With PBEsol, we obtain for TiWN$_2$ (space group P4/mmm) a DOS near E$_F$ (about ±0.2 eV) of 0.547 states/eV per atom and an avg. Fermi velocity v$_F$ of 6.511 10⁵ m/s. Calculations on HfOsSi (space group P-62m) (uniaxial strain ε = -1.2% along [11-20]) with PBEsol yield a V/N of 15 A^3/atom. Calculations on NaMnAs (space group P4/nmm) (biaxially strained by -2.4% in the (110) plane) with PBE yield a magnetic moment of 0.0 μB per atom. Calculations on Ba$_3$Ca$_3$AlBiO$_2$ (space group P-4m2) with SevenNet-0 (machine-learned potential) (remark: without LO-TO splitting) yield a highest-frequency Γ mode without LO–TO splitting of 319 1/cm. Calculations on full-Heusler Co$_2$MnSb with rSCAN yield a magnetic moment of 1.5 μB per atom. Calculations on GeSi2N4 (space group Cc) with PBEsol (remark: doubtful: it includes the strain energy of another functional's geometry) yield a formation energy from the elements of -0.8 eV/atom. Calculations on ZrWO$_5$ (space group I4mm) with PBEsol yield a V/N of 20 A^3/atom. With CHGNet 0.3.0 (machine-learned potential), we obtain for Pt4GeSi3 (space group Pm) (+1.6% uniaxial strain along [010]) a V/N of 16 A^3/atom.